trigonal BaLaPd2Sb2 [#164] by GGA-PBEsol -> elastic constant C33 83.04 GPa, elastic constant C44 28.80 GPa, Drude plasma energy (mean over directions) 3.159 eV, Drude plasma energy (in the basal plane) 3.848 eV, Drude plasma energy (along c) 0.562 eV, resistivity times mean free path, ρλ (mean over directions) 30.25 10⁻¹⁶ Ω m²
SnGe2N4 [Imma], +1.5% biaxial strain in the (010) plane by GGA-PBEsol -> computed band gap 0.64 eV
tetragonal ScPtC2 [#129] by r²SCAN -> volume 12.3 Å³/atom
rhombohedral Cs3NbSe3Te [#160] by LDA -> mean electron mass 1.10 m_e
tetragonal HgInGaTe4 [#82] by PET-OMat-S (machine-learned potential) -> volume 35.3 Å³/atom
AsNO [Cc] by HSE06 -> mean distance from the As site to its 4 nearest neighbours 1.735 Å
trigonal RbPtO6Cl [#149] by GGA-PBEsol -> static permittivity 9.2
cubic platinum digermanide [#225] by MACE-MPA-0 (machine-learned potential) -> longitudinal speed of sound in a polycrystal 3.957 km/s, transverse speed of sound in a polycrystal 1.701 km/s, elastic Debye temperature 215.9 K